First-principles data

With HSE06-D3(BJ)//r2SCAN+rVV10 with a ωB97M-V cluster correction, we obtain for the etch step (*O)3SiF + Cl(g) → (*O)2SiClF + *O• (Cl• breaking the Si-O back bond, from the Si side) on am-SiO₂ with 4.1 F per nm² of surface (at a site where one Si atom starts bonded to F at 1.56, O at 1.61, O at 1.62, O at 1.63 Å, 1.45 nm² cell) (remark: not checked against measurements; one patch of a glass that a learned potential made; one site of one small amorphous model; the surface is metastable, as it has a lower form; without the halogen atom's spin-orbit coupling) an E_ads before reaction (negative = bound) of -0.24 eV and a ΔE_rxn (separated reactants → product) of 1.63 eV.